Computed values

1. Nb₂Ta₃Al (space group R-3m): mBEEF density of states within about 0.4 eV of the Fermi energy 0.849 states/eV per atom
2. Ca₂CoC₂N₂ (space group C2/c), Cu atom occupying a Co lattice site (Cu_Co), substituted fraction x = 1/4: AM05 (remark: doubtful: it includes the strain energy of another functional's geometry) ΔE_sub 1.81 eV
3. RuPdO₄ (space group Cmmm): r2SCAN meta-GGA volume per atom 10.6 Å³ per atom
4. famatinite Cu₃SbS₄ (space group I-42m), Ni atom occupying a Cu lattice site (Ni_Cu) (site 1 of 2), substituted fraction x = 1/12: DFT-LDA density of states within about 0.4 eV of the Fermi energy 0.382 states/eV per atom
5. A15 trimolybdenum silicide (space group Pm-3n), In atom occupying a Si lattice site (In_Si), doped with 25% indium: DFT (PBEsol) density of states within about 0.4 eV of the Fermi energy 0.486 states/eV per atom
6. CuZn₂Al(1 0 0) surface (space group I4/mmm), 7.5 Å thin film: DFT (PBEsol) (remark: doubtful) density of states within about 0.2 eV of the Fermi energy 0.439 states/eV per atom
7. ScHf₃Al₈ (space group P3m1), neutral Hf vacancy (V_Hf) (next to 12 Al, 1 Hf and 3 Sc), pure-element reservoirs, 36-atom supercell: PET-MAD-S 1.6 (machine-learned potential) E_f 2.44 eV
8. LaRuGe3 (space group I4mm), neutral La vacancy, 25-atom cell, from the pure elements: HSE06 hybrid DFT (remark: doubtful: it includes the strain energy of another functional's geometry) E_f 5.48 eV